Calculated properties

- cubic perovskite SnHfO3: TPSS lowest Γ-point phonon frequency excluding acoustic modes (imaginary reported as negative) -173.2 cm^-1
- Mg2Zn2S3Se (No. 156): PET-OMat-S (machine-learned potential) lowest Γ-point phonon frequency excluding acoustic modes (imaginary reported as negative) 44.14 cm^-1